Computed values

Task: estimate the HSE06 with spin-orbit coupling where it matters, at 300 K result for Zn2GaPN4 in I-42m, tetragonal.
Answer: density-of-states mass of the electrons in HSE06 0.31 mₑ

Q: What does HSE06 with spin-orbit coupling where it matters, at 300 K give for CdIn3AsSe4 in P1, triclinic?
A: The density-of-states mass of the electrons in HSE06 is 0.13 mₑ.

Q: What does HSE06 with spin-orbit coupling where it matters, at 300 K give for ScInS2 in R-3m?
A: The density-of-states mass of the electrons in HSE06 is 1.50 mₑ.

Task: estimate the HSE06 with spin-orbit coupling where it matters, at 300 K result for ZnGa2GeP4 in I-42m, tetragonal.
Answer: density-of-states mass of the electrons in HSE06 1.43 mₑ